First-principles data

Crystal  Symmetry  Case  Theory  Remark  Result  observed
(0001)-oriented dhcp cobalt surface  P6$_3$/mmc, hexagonal  film thickness 13.9 Å  EAM (force field)  -  surface energy 2.3 J m-2  Co (phase not stated): mean surface energy = 2.282 J/m² (high temperature, printed temperature unit doubtful)
(1 1 0)-oriented aluminum arsenide surface  -  film thickness 10.1 Å  GGA-PBE  -  electron affinity 4.5 eV  AlAs (zincblende, F-43m): electron affinity = 3.51 eV (298 K)
Sr$_2$NbTiO$_6$ (strontium niobium titanium oxide)  P4/mmm, tetragonal  neutral point defect V$_{\mathrm{O}}$ (next to 1 Nb and 1 Ti), 30-atom supercell  PBEsol+U  -  near-Fermi-level density of states (DOS, window half-width ≈ 0.4 eV) 0.295 states/eV per atom  -
WMoS$_2$Te$_2$  P3m1, trigonal  point defect Ta$_{\mathrm{W}}$, substituted fraction x = 1/4  LDA  doubtful: it includes the strain energy of another functional's geometry  energy of substitution -1.1 eV  -
(1 0 0)-oriented intermetallic Co$_2$NiAl surface  I4/mmm, tetragonal  film thickness 7.1 Å  GGA-PBE  -  near-Fermi-level density of states (DOS, window half-width ≈ 0.2 eV) 1.302 states/eV per atom; spin polarization near the Fermi level -64.44 %; largest local magnetic moment (spin contribution) 1.471 μ_B  -
(1 1 0)-oriented cubic tin telluride surface  -  film thickness 11.3 Å  MS2  -  surface energy 0.4 J m-2  -
Mg$_2$CdO$_3$ (magnesium cadmium oxide)  P$\bar{3}$m1, trigonal  -  HSEsol  -  calculated VBM–CBM gap 3.8 eV  -
GeSi2N4  Cc  neutral Si vacancy (site 1 of 2), 28-atom cell, from the pure elements  PET-OMat-S (machine-learned potential)  -  defect formation enthalpy ΔH$_f$ 9.7 eV  -
beta-hafnium nitride iodide  -  2D slab, layer count 1  PBE+D3(BJ)  -  formation energy per atom -1.6 eV per atom  -
(0 1 0)-oriented intermetallic NaLaGa$_8$ surface  C2/m, monoclinic  film thickness 8.9 Å  GGA-PBE  -  near-Fermi-level density of states (DOS, window half-width ≈ 0.2 eV) 0.393 states/eV per atom  -
intermetallic PdAgCuIn  P3m1, trigonal  -  GGA-PBE  -  Debye characteristic temperature from elastic data 223.3 K  -
Ga$_2$TeSe  P$\bar{6}$m2, hexagonal  -  PET-OMat-S+D3(BJ) (machine-learned potential)  -  elastic stiffness coefficient c$_{44}$ 9.29 GPa  -
(11$\bar{2}$0)-oriented Al$_4$P$_3$As surface  R3m, rhombohedral  film thickness 9.8 Å  PBE+D3(BJ)  doubtful: it includes the strain energy of another functional's geometry  surface energy 1.1 J m-2  -
CuPt-ordered Ga$_2$PAs  -  neutral point defect V$_{\mathrm{As}}$, 28-atom supercell, referenced to the pure elements  GGA-PBE  -  defect formation enthalpy ΔH$_f$ 2.1 eV  -
(1 1 0)-oriented indium bismuthide surface  F$\bar{4}$3m, cubic  film thickness 19.4 Å  PET-OMat-S (machine-learned potential)  -  surface energy 0.2 J m-2  -
(0 1 0)-oriented monoclinic gallium(III) selenide surface  -  film thickness 17.5 Å  PBE0@PBE  -  calculated minimum direct energy gap 2.882 eV  bulk Ga2Se3 (β, Cc): band gap = 1.98 eV (300 K, electrical)
titanium dioxide(B)  C2/m, monoclinic  (1 0 0) surface plane, film thickness 17.3 Å  LDA  -  electron affinity 5.0 eV  TiO2 (phase not stated): electron affinity = 3.9 eV
GeSi$_6$  Cm, monoclinic  point defect C$_{\mathrm{Ge}}$ (site 2 of 2), substituted fraction x = 1/6  GGA-PBE  doubtful: it relaxed to a cell whose proportions differ from the given one's by over 8%  energy of substitution 1.1 eV  -
RuNi  R-3m  -  GGA-PBE  -  atomic volume 12 Å3/atom  -
Pb$_3$CdTe$_4$ (lead cadmium telluride)  C2/m, monoclinic  -  PET-OMat-S (machine-learned potential)  -  lowest optical phonon frequency at Γ (imaginary shown as negative) 25.96 cm^-1  -
Nb$_4$As$_3$P  C2, monoclinic  point defect Mo$_{\mathrm{Nb}}$ (site 1 of 3), substituted fraction x = 1/16  GGA-PBEsol  -  calculated energy of the lowest unoccupied state relative to the highest occupied state 0.000 eV  -
BiSbS$_2$I$_2$  Pmn2$_1$, orthorhombic  -  PBE+D3  -  atomic volume 31 Å3/atom  -
InGa$_2$AlO$_6$ (indium gallium aluminum oxide)  R3, rhombohedral  neutral point defect V$_{\mathrm{In}}$, 40-atom supercell, referenced to the pure elements  GGA-PBEsol  -  defect formation enthalpy ΔH$_f$ 8.0 eV  -
Cd$_3$Zn$_2$Te$_5$ (cadmium zinc telluride)  Imm2, orthorhombic  point defect Cl$_{\mathrm{Te}}$ (next to 1 Cd and 3 Zn), doped with 20% chlorine  optB88-vdW  -  calculated energy of the lowest unoccupied state relative to the highest occupied state 0.000 eV  -